[rVV10] CrGe2F6 [P-1], sheet, 1 layer: formation energy = -2.19 eV/atom
[r2SCAN meta-GGA] Ta2MoGa2 [P4/mbm]: average volume per atom = 16.0 Å3/atom
[r2SCAN+D3(BJ)] 4H-niobium(IV) selenide [P-6m2, No. 187], W dopant on a Nb site (site 3 of 3), 1/12 substitution: density of electronic states g(E) within roughly 0.4 eV on either side of the Fermi level = 0.685 states/eV per atom
[HSE06 hybrid DFT] discandium carbide(10-10) surface [P-3m1, No. 164], 11.4 Å slab: calculated Eg = 0.00 eV
[PET-OMAD-S (machine-learned potential)] TaPdCu4 [F-43m, No. 216], Pt dopant on a Pd site, 1/4 substitution: substitutional energy = -0.53 eV
[DFT-LDA] Ag6GeSO8 [I41/amd, No. 141] (remark: doubtful: it includes the strain energy of another functional's geometry): formation energy = -0.93 eV/atom
[r2SCAN+rVV10] La2Ir4ZnGe3 [P-4m2], neutral N interstitial, 30-atom cell: density of electronic states g(E) within roughly 0.4 eV on either side of the Fermi level = 0.464 states/eV per atom
[TASK] Hf2ZrC2N(10-10) surface [P-3m1, No. 164], 11.3 Å slab: density of electronic states g(E) within roughly 0.2 eV on either side of the Fermi level = 0.271 states/eV per atom
[HSE06 hybrid DFT] V4GaC2 [Cmcm]: density of electronic states g(E) within roughly 0.4 eV on either side of the Fermi level = 0.418 states/eV per atom
[HSE06 hybrid DFT] Ti2V11 [R-3m, No. 166], neutral vacant vanadium site (16-fold site), periodic cell with 52 atoms: density of electronic states g(E) within roughly 0.4 eV on either side of the Fermi level = 0.873 states/eV per atom
[r2SCAN meta-GGA] RbScTe2 [R-3m], (11-20) surface, 8.5 Å film: conduction band minimum below the vacuum level = 2.86 eV
[HISS] Ga6Al2N7P [P3m1, No. 156], neutral vacant Ga site (site 4 of 6), periodic cell with 48 atoms: density of electronic states g(E) within roughly 0.4 eV on either side of the Fermi level = 0.110 states/eV per atom